Calculated properties

PBEsol predicts that cubic GeTe (+3% isotropic strain within the (001) plane) has a mean biaxial stress (tension positive) of 4.216 GPa.